Calculated properties

Al(111) with 3.6 H per nm² on its terrace, etch step *AlH + *H → AlH2(g) (the Al is an adatom, and takes H from the terrace), 1.10 nm² cell | r2SCAN+rVV10 (remark: not checked against measurements; the open-shell product is less sure) | reaction energy (to the separated products): 1.75 eV | desorption energy of the gaseous product: 2.47 eV
c-indium oxide, interstitial Mn (Mn_i) diffusion, path: the lowest for long-range travel, charge +3 | r²SCAN (remark: depends on the cell's size; not checked against measurements) | migration barrier: 0.74 eV
gaseous C4F10, name: decafluorobutane | PBE0-D3(BJ)//ωB97X-D3(BJ) | vertical ionization energy: 12.59 eV | adiabatic ionization energy: 11.80 eV
palladium silicide (space group P-62m, No. 189), native Si interstitial (Si_i) | r²SCAN (remark: not checked against measurements; the crystal distorts easily, so it may depend on the cell) | effective formation energy (stoichiometric crystal at 300 °C): 0.54 eV
the gas-phase dissociation ZnMe(OiPr)⁻ → ZnMe⁻ + OiPr | ωB97M-V//ωB97X-D3(BJ) (remark: not checked against measurements; the ion is at best metastable) | dissociation energy at 0 K: 2.78 eV
low-density amorphous InGaZnO4 (4.75 g/cm³), 16 non-hydroxyl O atoms (those within 4 Å of the defect) at an O vacancy holding two H (charge +2; as one H on metal and a hydroxyl; the missing O was bonded to 2 In, 1 Ga and 1 Zn; nearest metals Ga at 1.9 Å, In at 2.2 Å, In at 2.6 Å, Zn at 2.6 Å and Zn at 3.5 Å) | r²SCAN (remark: not checked against measurements; a learned potential made the glass; without the cell's charged background, about 0.2 eV higher per unit of positive charge) | mean initial-state O 1s binding-energy shift (relative to the same atoms without the defect): 0.32 eV
ZrO2 with an amorphous structure, reaction Zr-O + HCl → Zr-Cl + H-O of one molecule with one Zr-O bond, single 2 Å bond picked for low TS energy, attacked Zr 6-fold coordinated by O, leaving O 2-fold coordinated by Zr, bond angle at that O 146° | r2SCAN+rVV10 (remark: a learned potential made the glass; other bonds change too) | zero-point correction to the energy of the molecule beside the bond before it reacts (relative to the free gas and the empty glass): 0.09 eV
the aqueous cleavage of the In-O bond of In(OH)2(H2O)-OSn(OH)3 (a cluster model of an oxide of In, Ga, Zn or Sn, such as IGZO or ITO) by F⁻, 3 further explicit waters, etchant at 1 mol/L, a path on which the metal first binds the new group | r2SCAN-D4/SMD//B3LYP-D4 (remark: this method missed its lab check; the metal has fewer neighbors than in many solids, so may react far more easily than its film; the metal may hold too few waters; ωB97M-V's barriers on metals are below measured ones; forms with a further bridge, which can be much lower, were left out) | Gibbs energy barrier at 25 °C (largest rise from the reactants or any minimum reached first): 33.9 kJ/mol | log10 of the Eyring rate per bond in s⁻¹ (25 °C, 1 mol/L of etchant): 6.9
silanol-terminated SiO2 (α-cristobalite, (101) face) with 4.9 single ≡Si–OH sites per nm², N atom (in C4H12N2Si; bonded to 2 C and Si) of the adsorbed product of the step O-SiH(NMe2)2* + H → O-Si(NMe2)2* + H2 (earlier: SiH(NMe2)3 binds at O-H and loses NMe2 as HNMe2), surface concentration Γ = 0.61 nm⁻² | r2SCAN ΔSCF on r2SCAN+rVV10 geometries (remark: not checked against measurements; the product may have lower forms) | core-level N 1s binding-energy shift (relative to N bonded to 2 C and Si in gaseous SiH(NMe2)3): 0.38 eV | initial-state part of the N 1s shift (relative to N bonded to 2 C and Si in gaseous SiH(NMe2)3): 1.15 eV | final-state (screening) part of the N 1s shift (relative to N bonded to 2 C and Si in gaseous SiH(NMe2)3): -0.77 eV
the reaction Ni(CH2CHCH2)* → Ni(CH2CHCH)* + H* on Ni/Si-terminated NiSi(111) | rev-vdW-DF2 (remark: this method puts whole depositions too far uphill) | reaction energy (each species adsorbed separately): -0.17 eV
Al3Sc (space group Pm-3m), Fe migration by the vacancy mechanism, on Al's site, paired with a vacancy of Al | optB86b-vdW on r2SCAN geometries (remark: not checked against measurements; activation energies built on it missed their lab check) | migration barrier (in all three dimensions): 1.49 eV | top of the highest hop in which the guest moves (above the lowest guest-vacancy pair): 1.49 eV
cubic dysprosium oxide, B at the O position (B_O) | HSE | zero phonon line (hole capture at charge +3): 2.74 eV | relaxation energy (hole capture at charge +3): 2.70 eV
gaseous Sn(OH)(dmamp)⁻, doublet, rearranged, anion of: (1-dimethylamino-2-methyl-2-propoxo)(hydroxo)tin | ωB97X-D3(BJ) | shortest Sn-O distance: 2.081 Å | Sn-N distance: 5.141 Å
O interstitial in amorphous In-Ga-Zn-O (In:Ga:Zn = 1:2:1), at a site where it rests at charge 0 as a peroxide ion, with O bonded to Zn at 2.04 Å, Zn at 2.04 Å, Zn at 2.05 Å, and O bonded to Ga at 2.01 Å, In at 2.20 Å, Fermi level at the conduction band minimum, against ½O2 | HISS (remark: a learned potential made the glass; not checked against measurements, and a related check on crystals missed; one site in one model; includes a lasting rearrangement of the glass) | formation energy (charge -2): -2.59 eV
transition state of the gas-phase oxidative addition Ru(C2H5)Cp(CO) + SiH2Cl2 → Ru(SiH2Cl)(C2H5)CpCl(CO), singlet-state reaction | ωB97X-D3(BJ) | Si-Cl distance (breaking bond): 2.14 Å | Si-Cl Mayer bond order (breaking bond): 0.87 | Ru-Si distance (forming bond): 2.70 Å | Ru-Si Mayer bond order (forming bond): 0.35 | Ru-Cl distance (forming bond): 2.42 Å | Ru-Cl Mayer bond order (forming bond): 0.51
Cu2O(100) with 5.6 bridging OH per nm² (a model of copper's native oxide), reaction OH* + AcOH → OAc* + H2O (AcOH = acetic acid), 1.43 nm² cell, gas at 10 Pa | transition-state theory on rev-vdW-DF2//r2SCAN+rVV10 (remark: this method missed its lab check on sticking probabilities) | Arrhenius activation energy of the reaction from the adsorbed state (250 °C): 0.44 eV | log10 of the rate constant of the reaction from the adsorbed state in s⁻¹ (250 °C): 8.3 | log10 of the reverse rate constant in s⁻¹ (250 °C): 11.6 | log10 of the reaction probability per collision (250 °C): -2.3
otherwise clean Si(001)-(2×1) surface, band of the bend of GeH bonded to Ge and two Si (2 modes per cell) at the reacting site before the step Cl* + H* → HCl(g) (at the two atoms of one dimer (Ge-Cl and Ge-H)), slab model with a cell area of 2.4 nm² | rev-vdW-DF2 | harmonic wavenumber (intensity-weighted mean): 537 cm-1
bare C54-TiSi2(001), surface Si atom (bonded to Si and 3 Ti, and to O and N of the adsorbate; 0.1 Å below the adsorbate-free surface's top heavy atom) beside reacted NO (split into N (on Si and Ti) and O (on Si and Ti)), coverage 0.64 per nm² | r2SCAN ΔSCF on r2SCAN+rVV10 geometries (remark: its lab check passed, but had no case like this; the thin slab distorts; the surface is metastable, as it has a lower form; other products may be lower) | core-level Si 2p3/2 binding energy (from the Fermi level, calibrated to one measured line): 100.32 eV | core-level Si 2p3/2 binding-energy shift (relative to the substrate's own line): 1.35 eV | initial-state part of the Si 2p3/2 shift (relative to the substrate's own line): 0.95 eV | final-state (screening) part of the Si 2p3/2 shift (relative to the substrate's own line): 0.40 eV
gas-phase dissociation AlMe2 → AlMe + CH3 | ωB97M-V//ωB97X-D3(BJ) (remark: not checked against measurements) | bond dissociation energy at 0 K: 1.77 eV
amorphous HfO2 with 6.7 OH per nm², bis(cyclopentadienyl)dimethylhafnium adsorbed on a full inhibitor layer of acetylacetone (enol) (bound by Hacac + OH* → C5H7O2* + H2O; 3.3 per nm²), less one molecule per cell,, 1.19 nm² cell, gas at 10 Pa | transition-state theory on HSE06-D3(BJ)//r2SCAN+rVV10 (remark: not checked against measurements; one patch of a glass that a learned potential made; with estimated vibrations) | log10 of the equilibrium fractional coverage by the intact molecule, ignoring reactions (250 °C): -8.1
cobalt aluminide (space group Pm-3m, No. 221), V_Al–Cl complex, Cl with 8 Co and 1 Al neighbors, incl. vacancy formation, μ_Cl from HCl with H2 released, μ_Al from pure Al | RPBE on rescaled r2SCAN geometries (remark: not checked against measurements; run without spin, though r2SCAN would give the crystal moments) | solution energy (without zero-point energy): 5.94 eV | solution energy (with zero-point energy from r2SCAN): 5.94 eV
the aqueous equilibrium [CrCl3(H2O)3] ⇌ [CrCl3(OH)(H2O)2]⁻ + H⁺ | ωB97M-V/SMD//B3LYP-D4 with 12 explicit outer waters (remark: this method missed its lab check; the method's mean absolute error on like measurements is 1.6 log units) | pKa at 25 °C: 7.4 | standard Gibbs energy of reaction at 25 °C: 42.1 kJ/mol
gas-phase reaction HfCp2Cl2 + H2O → HfCpCl2(OH) + CpH | PBE0-D3(BJ) (remark: not checked against measurements; the barrier from the reactants' complex may be much higher) | activation enthalpy at 298 K (one step, from separated reactants): 74.1 kJ/mol | activation entropy at 298 K and 1 bar (one step, from separated reactants): -146 J/(mol K)
reaction Ru(hfac)(CO)2* → Ru(hfac)(CO)* + CO* on Ru(0001), hfac: hexafluoroacetylacetonate | rev-vdW-DF2 (remark: this method puts whole depositions too far uphill) | reaction energy (each species adsorbed separately): 0.06 eV
molecular N2 interstitial defect in amorphous GaZnO (Ga/Zn = 5/1), void-adjacent site where it sits as molecular N2 in charge state 0, neither N bonded to a metal, E_F at the CBM, relative to N2 gas | HSE06 (relaxed in HSE06) (remark: a learned potential made the glass; not checked against measurements; without dispersion; one site in one model) | formation energy (charge 0): 1.11 eV
the gas-phase dissociative ionization e⁻ + CF3OH → CF3O⁺ (much stretched) + H + 2 e⁻, parent molecule: trifluoromethanol | B2GP-PLYP-D3(BJ)//ωB97X-D3(BJ) (remark: this method's mean absolute error is over its lab check's limit; DFT may falsely share the charge between the ion's pieces) | thermochemical threshold energy at 0 K: 17.71 eV
the gas-phase ion-pair formation e⁻ + CH2=C=O → CH2C⁺ + O⁻ + e⁻, parent molecule: ketene | PBE0-D3(BJ)//ωB97X-D3(BJ) (remark: not checked against measurements) | thermochemical threshold energy at 0 K: 17.30 eV
bare Ir(111), surface Ir atom (bonded to 9 Ir, and to N of the adsorbate; 0.1 Å above the adsorbate-free surface's top heavy atom; one of 3 alike) beside adsorbed atomic N, coverage 0.98 per nm² | r2SCAN on r2SCAN+rVV10 geometries | Bader charge of Ir (ground state): 0.19 e | Bader charge of Ir (with the core hole, counting its charge): 0.02 e
acetic acid adsorbed on Mo(110), with half a layer of O in threefold hollows (2×1), coverage 0.89 per nm², intact | rev-vdW-DF2 (remark: not checked against measurements) | adsorption energy (negative if bound): -1.29 eV
aluminum nitride (space group P6_3mc, No. 186), periodically ordered alloy containing 1 Si_N per 8 N lattice sites, wurtzite-type, uncharged Al8N7Si cell in space group P3m1, [0001] tensile loading with all other stresses relaxed to zero | r²SCAN (remark: run without spin, though a magnetic state lies lower at the highest stress) | shortest Al-N distance (among the unstrained crystal's neighbours, at the highest stress): 1.92 Å | longest Al-N distance (among the unstrained crystal's neighbours, at the highest stress): 2.32 Å | shortest Al-Si distance (among the unstrained crystal's neighbours, at the highest stress): 2.3 Å | longest Al-Si distance (among the unstrained crystal's neighbours, at the highest stress): 2.38 Å
the gas-phase dissociative ionization e⁻ + AsS2 → AsS + S⁺ + 2 e⁻ | ωB97M-V//ωB97X-D3(BJ) (remark: not checked against measurements) | thermochemical threshold energy at 0 K: 12.90 eV
a-InGaZnO (In:Ga:Zn = 3:1:2), In atom (neighbours O at 2.06, 2.10, 2.13 and 2.19 Å; nearest metal Ga at 2.78 Å; 1.98 Å from the defect) at an O vacancy (charge +1; the missing O was bonded to 1 In, 1 Ga and 2 Zn; nearest metals Ga at 1.8 Å, In at 2.0 Å, Zn at 2.6 Å, Zn at 2.8 Å and Zn at 2.9 Å) | r²SCAN (remark: not checked against measurements; a learned potential made the glass; the structure isn't a minimum in HSE06; this method's Ga and In couplings were 30 to 70% too small in two measured radicals; the isotropic part lacks core polarization; this form is never the stable one in HSE06) | isotropic ¹¹⁵In hyperfine coupling: 803 MHz | principal ¹¹⁵In hyperfine value (smallest in size): 738 MHz | principal ¹¹⁵In hyperfine value (middle in size): 753 MHz | principal ¹¹⁵In hyperfine value (largest in size): 917 MHz